## Co4 Fe3 (space group R3̄m), neutral vacancy on the Fe sublattice (VFe) (next to 8 Co), 28-atom host supercell
hybrid DFT (HSE06) results
density of states within about 0.4 eV of the Fermi energy: 0.279 states/eV per atom
spin polarisation near the Fermi level: -33.12 %
net spin magnetisation per cell: 62.08 μB
largest local spin magnetic moment μ_spin: 3.197 μB